Calculated properties

Crystal & Symmetry & Case & Method & Remark & Result \\
\hline
clean Si(111)(2×2), adatom–rest-atom model & - & C atom (bonded to 3 H and O) of intact adsorbed MeOH, adsorbate coverage of 0.65 per nm² & r2SCAN ΔSCF on r2SCAN+rVV10 geometries & not checked against measurements; the real surface's full reconstruction is left out & initial-state part of the C 1s shift (relative to C bonded to 3 H and O in gaseous MeOH) 2.25 eV \\
bare wurtzite ZnO(10-10) & - & ordered monolayer of the alcohol C12H26O (R-OH → RO* + H*, R = dodecyl, H* on a surface anion) & r2SCAN+rVV10 on rev-vdW-DF2 geometries & this kind of calculation missed its lab check; at one density or more, protons moved, so the layer isn't quite the equation's product & packing density with the lowest energy per molecule among 2.98, 3.98 and 4.47 2.98 molecules/nm² \\
rhodium silicide & P2$_1$3 & B20 structure, shear on the (001) plane in the [100] direction, all other stress components relaxed to zero & r2SCAN & - & true stress in shear at 17.5% strain 12.7 GPa; true stress in shear at 18.4% strain 12.5 GPa; true stress in shear at 19.2% strain 12.0 GPa; true stress in shear at 21% strain 4.63 GPa \\
palladium cluster (n = 6) on a monolayer MoSe$_2$ support & - & minimum-energy configuration found, non-reacted with the surface & r2SCAN+rVV10 & this method missed its lab check & energy gain per atom on clustering of isolated adatoms (positive if clustering is favourable) 0.35 eV; binding energy of one atom to the rest of the adsorbed cluster, relative to an isolated adatom (positive if bound) 0.52 eV; energy released per atom on forming the adsorbed cluster from free gas-phase atoms (positive if exothermic) 2.83 eV; fragmentation energy, N → 4 + 2 atoms, both fragments adsorbed 0.99 eV; fragmentation energy, N → 3 + 3 atoms, both fragments adsorbed 1.07 eV \\
amorphous oxide of In and Zn in the atomic ratio 2:1 & - & Zn atom (bonded to 5 O at 1.89 to 2.27 Å), pristine structure from quench run 6 & LAK on r2SCAN geometries & such values missed their lab check; a learned potential made the glass & C_Q (e²qQ/h) of ⁶⁷Zn -28.4 MHz \\
free-standing 2H-WTe$_2$ monolayer with an adsorbed Ni atom & - & - & r2SCAN+rVV10 & the same atoms are lower as another defect; not checked against measurements & binding energy of the free neutral atom to the sheet (positive if bound) 2.79 eV \\
amorphous Si2N2O with 1.7 NH2, 3.4 OH and 3.4 NH per nm² & - & etch step (*N)(*O)2Si(NH2) + HF(g) → (*N)(*O)SiF(NH2) + *OH (HF breaking the Si-O back bond), at the Si that starts bonded to O at 1.63, O at 1.64, N at 1.71 and N at 1.72 Å, whose 1.63 Å bond breaks, 1.18 nm² cell & r2SCAN+rVV10 & one patch of a glass that a learned potential made; one site of one small amorphous model; the surface is metastable, as it has a lower form & energy of the highest occupied state of the initial slab, referenced to vacuum -5.58 eV; E$_{LUMO}$ (slab, before reaction, vs. vacuum) -1.15 eV \\
a-In–Ga–Zn–O with cation ratio In:Ga:Zn = 4:1:1 & - & O atom (bonded to 2 In and 1 Ga; 2.73 Å from the defect) at an O vacancy (charge +2; the missing O was bonded to 4 In; nearest metals In at 2.0 Å, In at 2.3 Å, In at 2.5 Å, In at 2.6 Å and In at 3.1 Å) & r2SCAN & such values missed their lab check; a learned potential made the glass; includes a lasting rearrangement of the glass & ¹⁷O quadrupolar coupling constant C_Q 2.95 MHz; EFG asymmetry parameter η 0.41 \\
SiO$_2$ on Si$_{0.75}$Ge$_{0.25}$(110) biaxially strained to the Si lattice constant & - & O atom (bonded to 1 P at 1.61 Å and 1 Si at 1.63 Å with an angle of 152°; bonded to the added P; 1.8 Å into the amorphous SiO2 from the interface) at a Si dangling bond (backed by two O and one Si) with P in place of the Si (charge 0; 1.5 Å into the amorphous SiO2 from the interface) in a stack & HSE06 & one small model of the interface & IAO-derived net atomic charge q(O) in the ground state -0.87 e \\
amorphous oxide of In and Zn in the atomic ratio 5:1 & - & O atom (bonded to 3 In and 1 Zn; 2.79 Å from the defect) at interstitial H (charge -1; as a hydroxyl; nearest metals Zn at 2.5 Å, In at 2.7 Å, In at 2.9 Å, In at 2.9 Å and In at 3.1 Å) & r2SCAN & not checked against measurements; a learned potential made the glass; it may ionize in a larger cell; metals trap two of the electrons, and in HSE06 such forms are almost never as stable as charge +1; includes a lasting rearrangement of the glass; without the cell's charged background, about 0.2 eV higher per unit of positive charge; with the core hole its sign may differ & initial-state chemical shift of the O 1s binding energy from its mean in the defect-free film 0.17 eV; ΔE$_B$(O 1s, initial state) with respect to the same site in the defect-free cell 0.02 eV \\
amorphous Si3N4 with 4.3 F and 4.3 NH per nm² & - & etch step (*N)2(*NH)SiF + H2O(g) → (*N)(*NH)SiF(OH) + *NH (H2O breaking the Si-N back bond (to *N)), at the Si that starts bonded to F at 1.59, N at 1.69, N at 1.80 and N at 1.84 Å, whose 1.84 Å bond breaks, 1.16 nm² cell & r2SCAN+rVV10 & one patch of a glass that a learned potential made; one site of one small amorphous model; the surface is metastable, as it has a lower form & Hirshfeld charge at the saddle point on the Si atom taking part in the reaction 0.55 e; Hirshfeld charge at the saddle point on the O atom taking part in the reaction -0.12 e; Hirshfeld charge at the saddle point on the H atom taking part in the reaction 0.15 e \\
monoclinic HfO2 & P21/c & C on O's site next to Lu on Hf's site, in its lowest form at each charge & r2SCAN & not checked against measurements & transition level ε(0/2+) measured from the VBM 2.31 eV; d(E$_T$ − E$_V$)/dp, +2/0 level 19 meV/GPa; ∂(E$_{CBM}$ − ε(+2/0))/∂P -14 meV/GPa \\
amorphous InGaZnO$_4$ with a low mass density of 5.53 g cm⁻³ & - & Zn atom (with a share of the trapped electrons; neighbours O at 1.98 and 1.98 Å; H at 1.94 Å; nearest metal Ga at 2.49 Å; 1.23 Å from the defect) at an O vacancy holding one H (charge -1; as H on metal; the missing O was bonded to 1 Ga and 2 Zn; nearest metals Zn at 1.2 Å, Zn at 1.8 Å, Ga at 1.9 Å, Zn at 3.3 Å and Ga at 3.8 Å) & LAK on r2SCAN geometries & such values missed their lab check; a learned potential made the glass; it may ionize in a larger cell; metals trap two of the electrons, and in HSE06 such forms are almost never as stable as charge +1 & C_Q (e²qQ/h) of ⁶⁷Zn 18.9 MHz; EFG asymmetry parameter η 0.06 \\
α-quartz silica & P3$_2$21 & zirconium substitutional on silicon adjacent to the copper interstitial, charge 0, spin 1/2, about C1 symmetry, nucleus: Si with 4 O at 1.59 to 1.62 Å, 4.74 Å from the atom with the most spin & HSE06 & this charge is never the stable one; the isotropic part lacks core polarization & isotropic hyperfine constant a(²⁹Si) -7.54 MHz; b(²⁹Si) (A∥ = a + 2b) -0.40 MHz \\
gaseous Cr(CO)4(NH3) & - & name: amminetetracarbonylchromium & ωB97M-V//ωB97X-D3(BJ) & - & anion relaxation energy (E$_{relaxed}$ − E$_{neutral}$ geometry) -0.18 eV \\
near-interface O vacancy in a-SiO$_2$/β-Ga$_2$O$_3$($\bar{2}$01) & - & site 0.9 Å inside β-Ga$_2$O$_3$, measured from interface 2, coordinated by 3 Ga & TASK & one site in one model; not converged with the cell's size; the same calculation in HSE06 missed its lab check & E(+2/0) − E$_V$(β-Ga$_2$O$_3$) 1.70 eV \\
amorphous oxide of In and Zn in the atomic ratio 1:3 & - & 18 In atoms, pristine structure from quench run 7 & r2SCAN with semicore states & such values missed their lab check, which had only other elements; a learned potential made the glass & avg. ¹¹⁵In QCC magnitude (C_Q, all sites) 202 MHz; mean absolute ¹¹⁵In C_Q of the 10 InO5 sites 208 MHz; mean absolute ¹¹⁵In C_Q of the 7 InO6 sites 193 MHz \\
reaction Ni(CO)$_4$* → Ni(CO)$_3$* + CO* on Al/Ni-terminated NiAl(110) precovered with 5.3 CH$_3$ per nm² & - & A = 0.94 nm² & RPBE//rev-vdW-DF2 & the reactant is unbound in this method, so this means little & barrier height from the adsorbed reactant to the transition state 0.29 eV \\
tungsten mononitride & Pm$\bar{3}$m & iron substitutional on nitrogen, chemical potentials bounded by the elemental phases or spontaneous vacancy formation, competing compounds not considered & PBEsol on r2SCAN geometries & not checked against measurements & dissolution energy of Fe from bulk Fe (W-rich) 1.57 eV; dissolution energy of Fe from bulk Fe (N-rich) 2.66 eV \\
reaction Al(dmap)I* → AlI* + dmap* on Al/Cu-terminated η2-CuAl(001) (axes b < c < a) & - & dmap: 1-dimethylamino-2-propoxide & harmonic transition-state theory on r2SCAN+rVV10//rev-vdW-DF2 & the same calculation in rev-vdW-DF2 missed its lab check on barriers; DFT didn't follow the whole path & log10 of the forward rate coefficient in s⁻¹ at 200 °C -1.3; log10 of the forward rate coefficient in s⁻¹ at 300 °C 1.1; log10 of the forward rate coefficient in s⁻¹ at 400 °C 2.9; log10 of the backward rate constant in site⁻¹ s⁻¹ at 300 °C and unit coverages 6.7 \\
adsorbate-free Ir(111) & - & surface Ir atom (bonded to 9 Ir, and to 2 C of the adsorbate; 0.2 Å above the adsorbate-free surface's top heavy atom) beside intact adsorbed (1,3-cyclohexadiene)(methylcyclopentadienyl)iridium, adsorbate coverage of 0.98 per nm² & r2SCAN ΔSCF on r2SCAN+rVV10 geometries & its lab check passed, but had no case like this; partly dissociated, with a bond stretched by over 18% & Ir 4f7/2 core-level binding energy (CLBE, Fermi-level reference, aligned to one measured peak) 60.65 eV; Ir 4f7/2 chemical shift referenced to the substrate's own Ir 4f7/2 line -0.16 eV; Ir 4f7/2 XPS shift due to initial-state effects, measured from the substrate's own peak -0.35 eV; final-state component of the Ir 4f7/2 CLS (referenced to the substrate line) 0.19 eV \\
6-layer AbACaCAbABcBAbABcB WS$_2$ & - & sites labeled bottom to top, uppercase for anions and lowercase for cations & rev-vdW-DF2 & not checked against measurements & Δz between the facing atomic planes of layers 1 and 2 (bottom layer = 1) 3.052 angstrom; Δz between the facing atomic planes of layers 2 and 3 (bottom layer = 1) 3.051 angstrom; Δz between the facing atomic planes of layers 3 and 4 (bottom layer = 1) 3.050 angstrom; Δz between the facing atomic planes of layers 4 and 5 (bottom layer = 1) 3.051 angstrom; Δz between the facing atomic planes of layers 5 and 6 (bottom layer = 1) 3.052 angstrom \\
monoclinic (P21/c) HfO$_2$ with Se on 3.12% of the anion sites & - & Hf$_{32}$O$_{62}$Se$_2$ cell at its equilibrium lattice parameters & r2SCAN & not checked against measurements & energy relative to the polar orthorhombic Pca2_1 phase -70.1 meV per formula unit \\
W monomer at an A step (square microfacet) on Zn(0001) & - & - & PBEsol & the same calculation in r2SCAN+rVV10 missed its lab check on barriers; the adatom is metastable, as it's lower once it enters or rearranges the surface; the adatom is partly embedded, or the surface buckles under it; probably depends on the cell's size & barrier to adatom hopping along the ascending step edge, on the lower terrace side 1.220 eV \\
3C-SiC (F-43m) with O on 6.25% of the Si sites (3.0×10²¹ cm⁻³) & - & periodic array of neutral dopants, at the undoped r2SCAN lattice, site symmetry mm2, no spin-orbit coupling & r2SCAN & not checked against measurements & calculated host E$_g$ without dopants 1.720 eV \\
the reaction SiH2I2* → SiHI2* + H* on Si-terminated NbSi2(10-12) precovered with 6.5 Br per nm² & - & 1.53 nm² cell & harmonic transition-state theory on RPBE//rev-vdW-DF2 & the surface itself rearranges; the layer rearranges into a higher form than its reference, and a lower one may exist; the barrier may be far too high, as the top wasn't joined to the reactant; no saddle, as the path falls straight to the products & log10 of the backward rate constant in site⁻¹ s⁻¹ at 300 °C and unit coverages 4.2; log10 of the reactive uptake coefficient at 300 °C, excluding site blocking by the layer -26.1 \\
ordered Hf$_{0.5}$Zr$_{0.5}$O$_2$ & Pc & magnesium substitutional on hafnium adjacent to a tungsten substitutional on hafnium, polar orthorhombic phase, Hf and Zr in alternate (001) planes, charge +1, spin 1/2, about C1 symmetry, nucleus: Zr with 7 O at 2.02 to 2.28 Å, 2.28 Å from the atom with the most spin & HSE06 & the isotropic part lacks core polarization & ⁹¹Zr anisotropic hyperfine coupling constant b (A∥ = a + 2b) -0.31 MHz \\
polar orthorhombic (Pca21) HfO2 with La on 12.5% of the cation sites and compensating vacancies on 3.12% of the O sites, with the dopants filling adjacent cation planes in turn, normal to the polar phase's b axis & - & stress-free, Hf28La4O62 cell, uniform polarization reversal with the polar and spacer layers swapping roles & r2SCAN & not checked against measurements & ferroelectric switching energy barrier 63.1 meV per formula unit; energy difference between the reversed and initial states at fixed dopant positions 27.8 meV per formula unit; half the switched polarization along c 38.6 μC/cm2 \\
bare Al(111) & - & ordered monolayer of the thiol C11H22S (R-SH → RS* + ½ H2, R = undec-10-enyl), 4.84 molecules per nm², 1 per cell & BEEF-vdW on rev-vdW-DF2 geometries & not checked against measurements & work function of the surface without the monolayer 4.32 eV \\
interstitial O near the interface of amorphous HfO2 on amorphous In2O3 & - & 1.0 Å into the amorphous In2O3 from interface 1, bonded to 1 Hf + 2 In at charge +2, bonded to 2 Hf + 2 In at charge -2 & HISS & one site in one model; the defect moves or rebonds away from this site; not converged with the cell's size; its depth differs with its charge; the same calculation in HSE06 missed its lab check & effective U for charge state 0 1.72 eV; effective U for charge state -1 -1.13 eV \\
thermal ALD of ZrAl3 on Al-terminated D023-ZrAl3(110) from Zr(CH3O)(MeCp)2(CH3), then Al(CH3)3, then H2 & - & doses: 10 Pa for 2 s then 100 Pa for 10 s then 100 Pa for 10 s, with 5 s purges & a mean-field microkinetic model on rev-vdW-DF2 (worse than guessing on published processes) & this model missed its lab check; the model has no sink for the precursor's carbon, so any that stays limits growth; no growth of ZrAl3, with solid ZrC favoured; that may be false, as this functional puts deposition too far uphill & net areal density of Al atoms added per cycle at 100 °C -0.0067 atoms/nm²; net areal density of Zr atoms added per cycle at 100 °C 0.00 atoms/nm²; net areal density of Al atoms added per cycle at 200 °C -0.018 atoms/nm²; net areal density of Zr atoms added per cycle at 200 °C 0.00 atoms/nm² \\
BiSbTe$_3$ & P2/m & niobium substitutional on antimony, chemically ordered alloy, elemental reservoirs (Δμ$_i$ = 0 for all species) & r2SCAN+rVV10 with HSE06 band edges & an unsure finite-size correction; not checked against measurements & formation energy ΔE$_f$ with the Fermi level at the center of the bandgap -0.11 eV; equilibrium charge state for a mid-gap Fermi level 1 e \\